Calculated properties

crystal	system	functional	remark	result
clean germanium (001) surface with a 2×1 reconstruction	reaction InCl3(g) → InCl2* + Cl* (dissociative adsorption; the two halves go to neighbouring atoms of two dimers in one row) at whichever two nearby dimer atoms give the lowest path (bare Ge and bare Ge), 2.56 nm² cell	rev-vdW-DF2//r2SCAN+rVV10	r2SCAN+rVV10 missed its lab check on barriers; a lower path may exist; a state with two lone dangling bonds may have a lower, spin-polarized form; the saddle may be that of another motion	activation barrier (from the adsorbed state) 0.36 eV; transition-state energy (relative to the separated reactants) -2.07 eV
amorphous SiO2 surface bearing 4.1 OH per square nanometre	etch step (*O)3Si(OH) + HF(g) + HF(g) → (*O)2SiF(OH) + *OH + HF(g) (HF breaking the Si-O back bond, with a second HF as the proton's relay), at a site where one Si atom starts bonded to O at 1.59, O at 1.61, O at 1.64, O at 1.65 Å, 1.45 nm² cell	HSE06-D3(BJ)//r2SCAN+rVV10	r2SCAN+rVV10 missed its lab check on barriers; a higher saddle may lie on the way; one patch of a glass that a learned potential made; one site of one small amorphous model; the saddle covers only part of the step; the surface is metastable, as it has a lower form	activation barrier (from the adsorbed state) 1.39 eV